Simulation summary

* hexagonal CaP(10-10) on a tetragonal CuGaSe2(110) substrate: r²SCAN+rVV10 work per unit area to separate the interface into two free surfaces 1.28 J/m^2, shortest interatomic distance across the interface 2.23 Å, interface dipole barrier -1.98 eV
* hexagonal VP(10-10)/cubic ZnSe(110) stack: r²SCAN+rVV10 with HSE06 band edges (remark: this method failed a lab check: a barrier's change between two metals on one substrate) n-type Schottky barrier 0.933 eV, p-type Schottky barrier 1.41 eV
* HfZr5C5 (Cm): r2SCAN meta-GGA formation energy per atom -1.0 eV/atom
* orthorhombic Ag2O3(010) on a triclinic HfZrO4(001) [baddeleyite (001)] substrate: r²SCAN+rVV10 work per unit area to separate the interface into two free surfaces 1.84 J/m^2, shortest interatomic distance across the interface 1.96 Å, interface dipole barrier -0.621 eV
* P63/mmc C(0001) on Pnma LaBO3(100): r²SCAN+rVV10 (remark: this method failed a lab check: work of separation) work per unit area to separate the interface into two free surfaces 0.354 J/m^2
* cubic GeTe(100)/orthorhombic SrCaSi(100) stack: r²SCAN+rVV10 with HSE06 band edges valence band offset of GeTe with respect to SrCaSi 0.0998 eV, conduction band offset of GeTe with respect to SrCaSi -0.460 eV
* cubic ScAl3(110) on a cubic ZnSe(110) substrate: r²SCAN+rVV10 shortest interatomic distance across the interface 2.49 Å, interface dipole barrier -1.20 eV
* orthorhombic Sr3As4(010)/cubic Si(111) stack, coincidence cell 3: r²SCAN+rVV10 with HSE06 band edges valence band offset of Sr3As4 with respect to Si 0.156 eV, conduction band offset of Sr3As4 with respect to Si 0.171 eV
* Sb on Ga2AsSb(110): r²SCAN with HSE06 band edges (remark: this method failed a lab check: a barrier's change between two contacts on one III–V crystal; this method failed a lab check: a barrier's change between two nitrides or other such compounds on Si or Ge) n-type Schottky barrier 0.175 eV, p-type Schottky barrier 0.236 eV
* cubic GaSb(110) on a trigonal SiO2(01-11) substrate: r²SCAN+rVV10 work per unit area to separate the interface into two free surfaces 0.426 J/m^2, shortest interatomic distance across the interface 1.85 Å, interface dipole barrier -0.469 eV
* Mg on a SiGe(001) substrate: r²SCAN with HSE06 band edges n-type Schottky barrier 0.336 eV, p-type Schottky barrier 0.698 eV
* Cmm2 V2MoO8(010) on P42/mnm TiO2(110): r²SCAN+rVV10 with HSE06 band edges valence band offset of V2MoO8 with respect to TiO2 -0.0265 eV, conduction band offset of V2MoO8 with respect to TiO2 -1.45 eV
* rutile RuO2(100) on a D03 LaMg3(110) substrate: r²SCAN+rVV10 work per unit area to separate the interface into two free surfaces 4.54 J/m^2, shortest interatomic distance across the interface 1.93 Å, work function of RuO2 minus that of LaMg3 2.22 eV
* BaIn6Sn (P4/mmm): r2SCAN meta-GGA atomic volume 30 Å³ per atom
* tetragonal FeNi(101) on a cubic TiC(100) substrate: r²SCAN+rVV10 work per unit area to separate the interface into two free surfaces 3.39 J/m^2, shortest interatomic distance across the interface 2.10 Å, work function of FeNi minus that of TiC 0.273 eV
* tetragonal TaO2(100) on a tetragonal Zr3Si(110) substrate: r²SCAN+rVV10 work per unit area to separate the interface into two free surfaces 2.71 J/m^2, shortest interatomic distance across the interface 1.99 Å, work function of TaO2 minus that of Zr3Si 1.50 eV